According to r2SCAN with semicore states, an O atom (bonded to 2 In and 1 Ga at 1.82 to 2.18 Å) in low-density amorphous structure of InGaZnO4 at 5.24 grams per cubic centimetre (defect-free, quenched sample 4) (remark: such values missed their lab check; a learned potential made the glass; the sign means little, as η is near 1) has a NQCC C_Q for ¹⁷O of 4.92 MHz.